Computed values

According to LAK on r²SCAN geometries, an O atom (neighbours Ga at 1.90 Å (which has 3 O), Zn at 1.97 Å (4 O), In at 2.14 Å (5 O); 1.94 Å from the defect) at an O vacancy holding one H (charge -1; as H on metal; the missing O was bonded to 3 Ga; nearest metals Ga at 1.9 Å, Ga at 2.4 Å, Ga at 2.5 Å, Ga at 2.7 Å and Zn at 3.4 Å) in amorphous InGaZnO$_4$ cooled from the melt at 3 K/ps (remark: such values missed their lab check; a learned potential made the glass; it may ionize in a larger cell; metals trap two of the electrons, and in HSE06 such forms are almost never as stable as charge +1; the sign means little, as η is near 1) has a quadrupole coupling C_Q of ¹⁷O of 4.09 MHz and a field-gradient asymmetry η of 1.